With r2SCAN meta-GGA, we obtain for Na3VO4 (P-1) a density of 2.90 g/cm³, an energy above competing phases of 8 meV/atom and a cohesive energy of 4.74 eV/atom. When Na3VO4 (cubic) is measured, the density is 2.722 g/cm³.
Calculations on UN2 (P42/mnm) with r2SCAN meta-GGA yield a density of 10.41 g/cm³ and a cohesive energy of 6.40 eV/atom. In experiments on UN2 (cubic, Fm-3m), the density is 11.73 g/cm³ (theoretical density).
Calculations on KAg2SbS4 (I-42m) with r²SCAN+rVV10 yield a density of 4.26 g/cm³, an energy above competing phases of 10 meV/atom and a cohesive energy of 3.26 eV/atom.
With r2SCAN meta-GGA, we obtain for Ca2Pt9Sc8 (I4/mmm) a density of 10.03 g/cm³, an energy above competing phases of 27 meV/atom, a cohesive energy of 5.82 eV/atom and a states at Fermi level of 0.51 per eV per atom.
With r2SCAN meta-GGA, we obtain for CoRh2Zn (P4/mmm) a density of 10.41 g/cm³, an energy above competing phases of 5 meV/atom, a cohesive energy of 4.50 eV/atom and a states at Fermi level of 0.44 per eV per atom.
Calculations on CaGeRu (P4/nmm) with r2SCAN meta-GGA yield a density of 5.74 g/cm³, an energy above competing phases of -46 meV/atom, a cohesive energy of 4.69 eV/atom and a states at Fermi level of 0.33 per eV per atom.
With r2SCAN meta-GGA, we obtain for Al2BaO6Zr (C2/c) a density of 4.43 g/cm³, an energy above competing phases of 38 meV/atom and a cohesive energy of 6.62 eV/atom.
Calculations on Be3N2 (beryllium nitride) (Ia-3) with r2SCAN meta-GGA yield a density of 2.74 g/cm³, an energy above competing phases of -1212 meV/atom and a cohesive energy of 5.41 eV/atom. Experiment gives it a density of 2.71 g/cm³ (α, cubic, theoretical).